First-principles data

Calculations on Pb2CdSn3Te6 in P4/mmm with DFT-PBE (remark: doubtful) yield a shear modulus (Hill average) of 23.41 GPa, a Young's modulus (Hill average) of 58.79 GPa, an elastic constant C11 of 70.36 GPa, an elastic constant C12 of 39.57 GPa, an elastic constant C13 of 9.39 GPa and an elastic constant C33 of 103.3 GPa.